At the LDA level, InSiTe3 (P-31m) shows a theoretical E_LUMO − E_HOMO of 0.127 eV.
At the LDA level, a neutral vacant As site (Va_As) (site 1 of 5) in Ga3Al3PAs5 (P1) (24-atom cell) shows a theoretical E_LUMO − E_HOMO of 0.000 eV.
According to GW (G₀W₀@r²SCAN), MgBi2F12 (P-1) has a theoretical E_LUMO − E_HOMO of 6.139 eV.
According to SOGGA, neutral antisite Cd on the Te sublattice (Cd_Te) (site 2 of 4) in Cd2STe (R3m) (48-atom cell) (remark: doubtful: the moment doesn't fit the electron count, so bands are partly filled on this k-mesh) has a theoretical E_LUMO − E_HOMO of 0.000 eV.
According to HSE06, a neutral native P interstitial (P_i) in In3PAsSb (P-4m2) (24-atom cell) has a theoretical E_LUMO − E_HOMO of 0.000 eV.
At the r²SCAN+D3(BJ) level, a P atom occupying a Se lattice site (P_Se) (site 2 of 4) in In5Ga3Te4Se4 (P3m1) (1 in 12) (remark: doubtful: the moment doesn't fit the electron count, so bands are partly filled on this k-mesh) shows a theoretical E_LUMO − E_HOMO of 0.000 eV.
At the r²SCAN+rVV10 level, a Sc atom occupying a Ga lattice site (Sc_Ga) (2-fold site) in iron trigallide (P4_2/mnm) (1 in 24) shows a theoretical E_LUMO − E_HOMO of 0.182 eV.
According to HSE06, Mo substituting for Si in orthorhombic MgSiN2 (Pna21) (1 in 8) has a theoretical E_LUMO − E_HOMO of 2.441 eV, a net spin magnetisation per cell of 2 μB and a max. atomic spin moment m_s of 1.579 μB.
According to vdW-DF-cx, neutral antisite Ge on the Se sublattice (Ge_Se) (site 1 of 3) in SnGe7Se3Te5 (Pm) (32-atom cell) has a theoretical E_LUMO − E_HOMO of 0.000 eV.
According to HISS, a neutral vacant B site (Va_B) in barium boride (Pm-3m) (28-atom cell) (remark: doubtful: the moment doesn't fit the electron count, so bands are partly filled on this k-mesh) has a theoretical E_LUMO − E_HOMO of 0.000 eV, a net spin magnetisation per cell of 0.750 μB and a max. atomic spin moment m_s of 0.147 μB.
According to SCAN0, LaNiO6At (P312) has a theoretical E_LUMO − E_HOMO of 2.201 eV.
According to BEEF-vdW, a neutral vacant Sn site (Va_Sn) in a sheet of ZrTi2Sn2Se10 (30-atom cell) has a theoretical E_LUMO − E_HOMO of 0.000 eV.
According to vdW-DF-cx, an Ir atom occupying a Co lattice site (Ir_Co) in Rb2RhCo2S4 (Fmmm) (1 in 8) has a theoretical E_LUMO − E_HOMO of 0.000 eV.
At the PBEsol level, a Lu atom occupying a Sr lattice site (Lu_Sr) in SrCaTe4 (P4/nbm) (25% Lu) shows a theoretical E_LUMO − E_HOMO of 0.000 eV.
According to RS-DDH, Te substituting for Cl (site 2 of 3) in TlZnCl3 (Cc) (1 in 18) has a theoretical E_LUMO − E_HOMO of 2.973 eV, a net spin magnetisation per cell of 1 μB and a max. atomic spin moment m_s of 0.469 μB.
At the HSE06 level, a neutral vacant Ir site (Va_Ir) in LaIrAs2 (R-3m) (32-atom cell) shows a theoretical E_LUMO − E_HOMO of 0.000 eV.
According to HSE06+D3(BJ), a neutral vacant C site (Va_C) (site 1 of 2) in C3N (Cmmm) (32-atom cell) (remark: doubtful: the moment doesn't fit the electron count, so bands are partly filled on this k-mesh) has a theoretical E_LUMO − E_HOMO of 0.000 eV, a net spin magnetisation per cell of 1 μB and a max. atomic spin moment m_s of 0.467 μB.
At the MS1 level, InAlPSb (R3m) shows a theoretical E_LUMO − E_HOMO of 0.000 eV.
At the WC level, Cu2HgSnS4 (I-42m) shows a theoretical E_LUMO − E_HOMO of 0.000 eV.
According to r²SCAN+D3(BJ), a Sb atom occupying a Se lattice site (Sb_Se) in Ba3InSe4Br (Fmmm) (1 in 16) has a theoretical E_LUMO − E_HOMO of 0.824 eV.
At the PBEsol level, a neutral vacant As site (Va_As) (site 3 of 4) in In5Al2As7 (I-4m2) (28-atom cell) shows a theoretical E_LUMO − E_HOMO of 0.000 eV.
According to LDA, a Re atom occupying a Ga lattice site (Re_Ga) in wurtzite gallium monophosphide (P6_3mc) (25% Re) has a theoretical E_LUMO − E_HOMO of 0.000 eV.
According to TPSS, In3AlSb4 (P3m1) has a theoretical E_LUMO − E_HOMO of 0.139 eV.
According to r²SCAN+D3(BJ)-ATM, CaPdBN (P4/nmm) has a theoretical E_LUMO − E_HOMO of 0.000 eV.
At the LDA level, I substituting for Te (site 1 of 3) in Zn7S4Te3 (R3m) (1 in 9) shows a theoretical E_LUMO − E_HOMO of 0.000 eV.
At the r2SCAN level, a neutral native Cl interstitial (Cl_i) in RbLiCl2 (P4/nmm) (32-atom cell) (remark: doubtful) shows a theoretical E_LUMO − E_HOMO of 0.998 eV.
According to HSE06, a Br atom occupying a Se lattice site (Br_Se) in W3Se2Te4 (P-6m2) (1 in 8) has a theoretical E_LUMO − E_HOMO of 0.000 eV.
At the RS-DDH level, neutral H at an interstitial site (H_i) in MgCdZnSe3 (Imm2) (30-atom cell) shows a theoretical E_LUMO − E_HOMO of 1.599 eV, a net spin magnetisation per cell of 1 μB and a max. atomic spin moment m_s of 0.449 μB.
At the HSE06 level, a neutral H interstitial in zeta-V2O5 (C2/m) (42-atom cell) shows a theoretical E_LUMO − E_HOMO of 1.577 eV, a net spin magnetisation per cell of 1 μB and a max. atomic spin moment m_s of 0.761 μB.
At the HISS level, a Pb atom occupying a Ga lattice site (Pb_Ga) (site 3 of 4) in Ga4Al4NP7 (P1) (1 in 8) shows a theoretical E_LUMO − E_HOMO of 0.000 eV.
At the HSE06 level, Se substituting for As (site 2 of 2) in Ga7PAs2Sb4 (Cm) (1 in 6) shows a theoretical E_LUMO − E_HOMO of 0.000 eV.
According to PBEsol, a Ti atom occupying a Ca lattice site (Ti_Ca) in Ca3Bi2Sb (P6_3/mcm) (5.56% Ti) has a theoretical E_LUMO − E_HOMO of 0.000 eV.